Simulation summary

1. MnFeNi2 (space group #123), -1% biaxial strain parallel to (001): DFT (r2SCAN) electronic density of states near the Fermi level (within about 0.4 eV) 0.633 states/eV per atom, maximum local spin moment 3.370 Bohr magnetons
2. ordered Sb2Se0.5S0.5 (space group #7), lattice fixed to that of Bi4SeS: DFT (PBEsol) electronic density of states near the Fermi level (within about 0.4 eV) 0.490 states/eV per atom
3. FeRu (space group #221), +1% biaxial strain parallel to (001): DFT (PBEsol) electronic density of states near the Fermi level (within about 0.4 eV) 0.950 states/eV per atom, maximum local spin moment 2.437 Bohr magnetons, E_strain -0.162 meV per atom, mean in-plane stress σ∥ (positive = tensile) 0.201 GPa
4. ZnNi2O4 (space group #74), -0.75% strain applied along the [100] axis: DFT (PBE) electronic density of states near the Fermi level (within about 0.4 eV) 0.557 states/eV per atom, spin polarization near the Fermi level -0.20 %, maximum local spin moment 0.787 Bohr magnetons, E_strain 4.273 meV per atom, uniaxial stress (+ tensile, − compressive) -0.495 GPa
5. epsilon-AuSn2, +1.5% biaxial strain parallel to (001), zero out-of-plane strain: DFT (LDA) electronic density of states near the Fermi level (within about 0.4 eV) 0.412 states/eV per atom
6. Ba3ZrPb2O9 (space group P4/mmm): DFT (r2SCAN) (remark: doubtful) electronic density of states near the Fermi level (within about 0.4 eV) 0.025 states/eV per atom
7. tin monoselenide (SnSe) (space group #62), lattice fixed to that of GeSe: DFT (LDA) electronic density of states near the Fermi level (within about 0.4 eV) 0.095 states/eV per atom
8. HfZr3W2N6 (space group #164): WC electronic density of states near the Fermi level (within about 0.4 eV) 0.391 states/eV per atom
9. FePt2Cu (space group #47), -1% strain applied along the [010] axis: DFT (PBEsol) electronic density of states near the Fermi level (within about 0.4 eV) 0.736 states/eV per atom, maximum local spin moment 3.069 Bohr magnetons, E_strain 0.707 meV per atom, uniaxial stress (+ tensile, − compressive) -1.616 GPa
10. Nb2RuCo (space group #123): vdW-DF-cx electronic density of states near the Fermi level (within about 0.4 eV) 1.062 states/eV per atom, maximum local spin moment 1.177 Bohr magnetons
11. iron (Fe) (space group #139), +2.25% shear, axes [110] and [001]: DFT (PBE) electronic density of states near the Fermi level (within about 0.4 eV) 1.271 states/eV per atom, maximum local spin moment 1.571 Bohr magnetons, E_strain 2.880 meV per atom, σ_shear 3.716 GPa [experimental value: unstrained Fe (fcc, Fm-3m): ordered moment = 0.7 μB (for Fe, metastable fcc phase)]
12. manganese diselenide (MnSe2) (space group #205): DFT (PBE) electronic density of states near the Fermi level (within about 0.4 eV) 0.660 states/eV per atom, spin polarization near the Fermi level -87.84 %, maximum local spin moment 1.144 Bohr magnetons [experimental value: MnSe2 (cubic, Pa-3): ordered moment = 5 μB (for Mn, 4.2 K)]
13. chromium nitride (CrN) (space group #139), -2.4% biaxial strain parallel to (001): DFT (PBE) electronic density of states near the Fermi level (within about 0.4 eV) 0.563 states/eV per atom, maximum local spin moment 2.286 Bohr magnetons, E_strain 23.50 meV per atom, mean in-plane stress σ∥ (positive = tensile) -17.76 GPa [experimental value: unstrained CrN (NaCl type): ordered moment = 2.4 μB (for Cr, low temperature, neutron diffraction)]
14. SiSe2 (space group Pa-3): DFT (LDA) electronic density of states near the Fermi level (within about 0.4 eV) 0.420 states/eV per atom
15. bcc lithium metal: DFT (PBEsol) electronic density of states near the Fermi level (within about 0.4 eV) 0.474 states/eV per atom, energy per atom referenced to the R-3m structure 3.03 meV per atom
16. Th5Sb3 (space group P63/mcm), on the lattice of Th5Bi3: DFT (PBEsol) electronic density of states near the Fermi level (within about 0.4 eV) 1.133 states/eV per atom